Computed values

According to Boltzmann equation in PET-MAD, on a structure that the potential relaxed and DFT didn't, CaO (calcium oxide) (temperature: 600) has an average lattice thermal conductivity at 600 K from the Boltzmann transport equation with a machine-learned potential of 11.66 W/(m·K), a BTE-calculated κ_latt in the direction of easiest heat flow at 600 K (ML interatomic potential) of 11.66 W/(m·K), a lowest principal lattice thermal conductivity (LTC) at 600 K from a phonon BTE calculation with a machine learning potential (MLP) of 11.66 W/(m·K), a κph anisotropy ratio (max/min, 600 K, MLFF + BTE) of 1.00, a direction-averaged LTC in the isotopically pure limit at 600 K (MLP-based phonon BTE) of 11.83 W/(m·K) and a phonon ⟨Γ/ω⟩ at 600 K (MLIP, BTE) of 4.75 %. At the Boltzmann equation in PET-MAD, on a structure that the potential relaxed and DFT didn't level, Sc3AlO6 in R-3 (temperature: 600) shows an average lattice thermal conductivity at 600 K from the Boltzmann transport equation with a machine-learned potential of 7.64 W/(m·K), a BTE-calculated κ_latt in the direction of easiest heat flow at 600 K (ML interatomic potential) of 7.97 W/(m·K), a lowest principal lattice thermal conductivity (LTC) at 600 K from a phonon BTE calculation with a machine learning potential (MLP) of 6.99 W/(m·K), a κph anisotropy ratio (max/min, 600 K, MLFF + BTE) of 1.14, a direction-averaged LTC in the isotopically pure limit at 600 K (MLP-based phonon BTE) of 7.64 W/(m·K) and a phonon ⟨Γ/ω⟩ at 600 K (MLIP, BTE) of 2.80 %.